monoclinic Ca2La2O2S3 (C2/m) by LDA → calculated band gap 2.0 eV
hexagonal BaPdP (P-6m2) by r2SCAN+rVV10 → calculated band gap 0.0 eV
In2Ga2BN5 (R3m) by PBE0 → calculated band gap 2.2 eV
rhombohedral Mg3Cu3In (R-3m), on the lattice of Mg3Rh3In by LDA → calculated band gap 0.0 eV